DFT results

- Ca2Rh3Zn (space group R-3m): DFT-PBEsol lowest q = 0 optical phonon frequency ν_opt (minus sign if imaginary) 91.19 cm^-1, phonon-induced electrical resistivity parallel to the basal plane at 300 K 38.93 μΩ·cm, phonon-limited resistivity along the c axis at 300 K 79.56 μΩ·cm, electron-phonon mass enhancement parameter λ 0.450, 300 K electron mean free path 4.662 nm
- Ni2RhAl (space group P4/mmm): DFT-HSE06 (remark: doubtful: it relaxed to a cell whose proportions differ from the given one's by over 8%) lowest q = 0 optical phonon frequency ν_opt (minus sign if imaginary) 154.2 cm^-1
- IrGe2 (space group I4/mcm): DFT-HSE06 lowest q = 0 optical phonon frequency ν_opt (minus sign if imaginary) 76.53 cm^-1
- AgAlO2 (space group P63/mmc), +3% uniaxial strain along [0001], other dimensions held: DFT-PBEsol lowest q = 0 optical phonon frequency ν_opt (minus sign if imaginary) 60.16 cm^-1, average high-frequency dielectric constant 6.100, mean long-wavelength refractive index 2.470, birefringence Δn (ne − no) -0.054
- ScSi2 (space group P6/mmm), on the lattice of YSi2: MACE-MPA-0 (machine-learned potential) lowest q = 0 optical phonon frequency ν_opt (minus sign if imaginary) -35.72 cm^-1
- Y3Ir2Zn (space group P4/mmm): MACE-MPA-0 (machine-learned potential) lowest q = 0 optical phonon frequency ν_opt (minus sign if imaginary) 63.84 cm^-1
- LiInS2 (space group Pmn21): PET-OMAD-S (machine-learned potential) lowest q = 0 optical phonon frequency ν_opt (minus sign if imaginary) 56.93 cm^-1, directionally averaged lattice thermal conductivity κL at 300 K 5.343 W m-1 K-1, isotropic average of the lattice thermal conductivity tensor at 300 K in the absence of isotopic disorder 5.372 W m-1 K-1 [observed: LiInS2 (Pna21): thermal conductivity 0.076 W/(cm K)]
- YSc3In4 (space group I4/mmm): DFT-r2SCAN lowest q = 0 optical phonon frequency ν_opt (minus sign if imaginary) 28.44 cm^-1
- HgAs2O6 (space group P-31m): DFT-PBEsol lowest q = 0 optical phonon frequency ν_opt (minus sign if imaginary) 98.14 cm^-1, κph(300 K) perpendicular to the c axis 9.382 W m-1 K-1
- GaAlB3N5 (space group R3m), +1.5% biaxial strain in the (0001) plane: DFT-r2SCAN lowest q = 0 optical phonon frequency ν_opt (minus sign if imaginary) 132.7 cm^-1, average high-frequency dielectric constant 4.831, mean long-wavelength refractive index 2.198, birefringence Δn (ne − no) -0.035
- Sc3Te2Se (space group P-3m1), -4.5% uniaxial strain along [0001], other dimensions held: DFT-HSE06 lowest q = 0 optical phonon frequency ν_opt (minus sign if imaginary) 109.3 cm^-1
- CuSc2AsS2 (space group I-4m2): DFT-r2SCAN lowest q = 0 optical phonon frequency ν_opt (minus sign if imaginary) 45.43 cm^-1
- CsKLi2Sn2S4 (space group Cm): DFT-HSE06 lowest q = 0 optical phonon frequency ν_opt (minus sign if imaginary) 26.26 cm^-1
- TlSbF4 (space group C2), +2% biaxial strain in the (001) plane, other dimensions held: HISS lowest q = 0 optical phonon frequency ν_opt (minus sign if imaginary) 35.39 cm^-1
- SrCaTe2 (space group R3m): DFT-PBEsol lowest q = 0 optical phonon frequency ν_opt (minus sign if imaginary) 78.79 cm^-1, directionally averaged lattice thermal conductivity κL at 300 K 3.500 W m-1 K-1, κph(300 K) perpendicular to the c axis 3.442 W m-1 K-1, lattice thermal conductivity parallel to c (300 K) 3.618 W m-1 K-1, isotropic average of the lattice thermal conductivity tensor at 300 K in the absence of isotopic disorder 3.570 W m-1 K-1
- Mn2FeIn (space group F-43m): DFT-r2SCAN (remark: not the ground state; doubtful) lowest q = 0 optical phonon frequency ν_opt (minus sign if imaginary) 143.3 cm^-1